Computed values

crystal	symmetry	case	theory	remark	result
zinc-blende GaAs	F-43m	C on As's site next to a vacancy of As, net spin 1 μB at charge +1 and 0 μB at charge 0	r²SCAN	one charge is never the lowest (negative U); one vibration describes it poorly; one charge would lose its carrier to a band; such values missed their lab check	effective mode energy in charge state +1, one-dimensional +1/0 configuration coordinate 9 meV; S (q = 0, from the q = +1 geometry) 52; effective mode energy in charge state 0, one-dimensional +1/0 configuration coordinate 12 meV; 0 K emission peak width (FWHM) for capture of a CBM electron by the +1 charge state 0.13 eV
gaseous GeCl3(NMe2)	-	name: trichloro(dimethylamino)germane	G0W0@ωB97X-D3(BJ)//ωB97X-D3(BJ)	-	binding energy of occupied level 7, counted from the highest, with levels of like energy grouped 13.8 eV; binding energy of occupied level 8, counted from the highest, with levels of like energy grouped 14.2 eV; binding energy of occupied level 9, counted from the highest, with levels of like energy grouped 14.3 eV; binding energy of occupied level 10, counted from the highest, with levels of like energy grouped 15.9 eV; binding energy of occupied level 11, counted from the highest, with levels of like energy grouped 16.2 eV; binding energy of occupied level 12, counted from the highest, with levels of like energy grouped 18.2 eV
N2H4(ad) → 2 NH2(ad) on Mo(321) (C6H6 precoverage: 1.2 nm⁻²)	-	slab area 1.67 × 10⁻¹⁴ cm² per cell	rev-vdW-DF2	not checked against measurements	reaction energy relative to isolated adsorbed species, without coadsorbate interactions -3.53 eV
c-boron nitride	-	vacant boron site, total magnetization (μB): 3 for q = 0, 2 for q = -1	HSE06	such values missed their lab check	Franck–Condon energy E_FC in final charge state 0, from the ground-state geometry of initial charge state -1 0.46 eV; S (q = 0, from the q = -1 geometry) 3.8; effective mode energy in charge state 0, one-dimensional 0/-1 configuration coordinate 107 meV; Franck–Condon energy E_FC in final charge state -1, from the ground-state geometry of initial charge state 0 0.49 eV; S (q = -1, from the q = 0 geometry) 3.8; effective mode energy in charge state -1, one-dimensional 0/-1 configuration coordinate 118 meV
titanium diboride	P6/mmm	vacancy-mediated migration of germanium, on the Ti sublattice, in a pair with one Ti vacancy	RPBE on r2SCAN geometries	not checked against measurements; may not be converged with the cell's size	solute–vacancy binding enthalpy at 0 K (positive when the pair is bound) 0.60 eV
SnF4(001)	-	top Sn atom (originally bonded to 6 F) carrying 1 PEt3, 1.65 nm² cell	r2SCAN+rVV10	a state may be metastable	q_Bader(Sn) 2.44 e; total Bader charge on the ligands 0.73 e; outward atomic displacement of Sn 0.24 angstrom; d_min(Sn–surface) 2.12 angstrom; number of bonds still linking the Sn atom to the surface 5
gaseous Mg(OiPr)2	-	name: diisopropoxomagnesium	ωB97X-D3(BJ)	-	magnesium–oxygen distance (centre to ligand) 1.763 angstrom; bond angle ∠(O–Mg–O) 179 degrees
bixbyite yttrium oxide	-	fluorine replacing oxygen neighboring zirconium replacing yttrium, lowest-energy configuration for each charge state	HSE06	not checked against measurements	(0/1−) thermodynamic transition level above the valence band edge 5.29 eV; dε(0/-1)/dP, referenced to the VBM 19 meV/GPa; pressure derivative of the (0/-1) level depth below the conduction-band minimum 10 meV/GPa
(110)-oriented InP with a clean surface	-	etch step *In + *PH2 + HBr(g) → *In-Br + PH3(g) (HBr turning PH2 into PH3; once the site has reacted with 2 HBr), periodic surface cell, 1.47 nm² in area	r2SCAN+rVV10	not checked against measurements; other bonds change too; the reference surface relaxed to a lower form	best-site net reaction energy including product desorption, relative to the separated reactants -0.95 eV
the reaction SiCl3* → SiCl2* + Cl* on Rh(100)	-	-	rev-vdW-DF2	not checked against measurements	reaction energy relative to isolated adsorbed species, without coadsorbate interactions -0.93 eV
regular As–As bond with 2 extra F near the interface of As-terminated GaAs(001) capped by Al2O3	-	interface 1 (Al2O3 on the upper As-terminated GaAs(001) face), 1.0 Å into the GaAs	HSE06	one site in one model; one charge is only metastable; the passivant doesn't stay bonded at the defect; the defect moves or rebonds away from this site; this method missed its lab check	thermodynamic charge-state transition energy (0/-2) from the valence band top of GaAs -0.62 eV; thermodynamic charge-state transition energy (-1/-2) from the valence band top of GaAs -1.75 eV
α-AlF3(01-12) with an added AlF3 monomer	-	reaction Al(OH)* + F* + H2O(g) → Al(OH)2* + HF(g) at the added Al atom (originally bonded to 5 F), periodic surface cell, 1.92 nm² in area	RPBE//r2SCAN+rVV10	not checked against measurements	reaction energy of ligand uptake 0.19 eV